Formula, Functional, Remark, Result
amorphous ZrO₂ with a Ta₃Si metal gate, r2SCAN, a learned potential made the glass; this method failed a lab check: effective work function on HfO₂, gate electrode EWF 4.03 eV
amorphous SiO₂ with a WZr metal gate, r2SCAN, a learned potential made the glass, gate electrode EWF 3.72 eV; separated-electrode WF 3.31 eV; rigid work of separation 2.86 J/m^2
amorphous SiO₂ with a Sb₃Rh metal gate, r2SCAN, a learned potential made the glass, gate electrode EWF 4.41 eV; separated-electrode WF 4.41 eV; rigid work of separation 0.033 J/m^2
amorphous ZrO₂ with a NbSi₃ metal gate, r2SCAN, a learned potential made the glass; this method failed a lab check: effective work function on HfO₂, gate electrode EWF 3.90 eV
amorphous SiO₂ with an Al₃Pd metal gate, r2SCAN, a learned potential made the glass, gate electrode EWF 3.99 eV; separated-electrode WF 4.24 eV; rigid work of separation 0.558 J/m^2
amorphous HfO₂ with a Ba₃Ag metal gate, r2SCAN, a learned potential made the glass; this method failed a lab check: effective work function on HfO₂, gate electrode EWF 3.26 eV
amorphous ZrO₂ with a Ru₃Si metal gate, r2SCAN, a learned potential made the glass; this method failed a lab check: effective work function on HfO₂, gate electrode EWF 4.41 eV
Hf3Sb on amorphous Al2O3, r2SCAN, a learned potential made the glass; this method failed a lab check: effective work function on HfO₂, gate electrode EWF 3.74 eV